With HSE06 on r2SCAN geometries, we obtain for an O atom (bonded to 3 Ga at 1.88 to 1.90 Å) (the lower in coupling of 2 such) in amorphous indium gallium oxide with an atomic In:Ga ratio of 1:5 (quenched structure 7, no defects) (remark: such values missed their lab check; a learned potential made the glass) a ¹⁷O quadrupolar coupling constant C_Q of 5.28 MHz.

With LAK on r2SCAN geometries, we obtain for an O atom (bonded to 2 In and 1 Ga; 3.34 Å from the defect) at interstitial H (charge -1; as a hydroxyl; nearest metals Ga at 2.5 Å, Ga at 2.6 Å, In at 2.6 Å, Ga at 2.8 Å and In at 2.8 Å) in amorphous In-Ga oxide (In:Ga = 1:2) (remark: such values missed their lab check; a learned potential made the glass; metals trap two of the electrons, and in HSE06 such forms are almost never as stable as charge +1; includes a lasting rearrangement of the glass) a ¹⁷O quadrupolar coupling constant C_Q of 4.96 MHz.

With LAK on r2SCAN geometries, we obtain for an O atom (bonded to 1 In and 2 Ga; 3.03 Å from the defect) at an O vacancy holding two H (charge +2; as one H on metal and a hydroxyl; the missing O was bonded to 1 In, 1 Ga and 1 Zn; nearest metals Zn at 1.9 Å, Ga at 1.9 Å, In at 2.3 Å, Ga at 3.3 Å and In at 3.7 Å) in amorphous In-Ga-Zn-O (In:Ga:Zn = 3:2:1) (remark: such values missed their lab check; a learned potential made the glass) a ¹⁷O quadrupolar coupling constant C_Q of 4.10 MHz.

Calculations on an O atom (bonded to 2 Ga and 1 Zn; 2.12 Å from the defect) at interstitial H (charge +1; as a hydroxyl; nearest metals Zn at 2.4 Å, Ga at 2.4 Å, Ga at 2.5 Å, Zn at 2.6 Å and Ga at 2.7 Å) in amorphous gallium zinc oxide with an atomic Ga:Zn ratio of 2:1 with r2SCAN (remark: such values missed their lab check; a learned potential made the glass) yield a ¹⁷O quadrupolar coupling constant C_Q of 4.69 MHz and a quadrupolar asymmetry of 0.57.

Calculations on an O atom (bonded to 3 Ga; 2.82 Å from the defect) at an O vacancy with one H 2.4 Å away (charge -1; as H on metal; the missing O was bonded to 3 Ga; the metals nearest to the vacant site are Ga at 1.5 Å, Ga at 1.7 Å, Ga at 2.1 Å, Ga at 3.1 Å and Zn at 3.4 Å) in amorphous gallium zinc oxide with an atomic Ga:Zn ratio of 5:1 with LAK on r2SCAN geometries (remark: such values missed their lab check; a learned potential made the glass; metals trap two of the electrons) yield a ¹⁷O quadrupolar coupling constant C_Q of 4.84 MHz.